Simulation summary

Calculations on CrFe2Si3 in Cmmm with MS-B86bl yield an electronic density of states near the Fermi level (within about 0.2 eV) of 0.309 states/eV per atom, a spin polarization around the Fermi energy of -1.21 % and a max. atomic spin moment ms of 2.061 μ_B.
Calculations on monoclinic Ga2Al2N3P in Cm, monoclinic (+2% uniaxial strain along [001]) with DFT-PBEsol yield an electronic density of states near the Fermi level (within about 0.2 eV) of 0.045 states/eV per atom, an energy difference ΔE with respect to the unstrained lattice of 3.048 meV/atom and an applied uniaxial stress (σ > 0 for tension) of 3.735 GPa.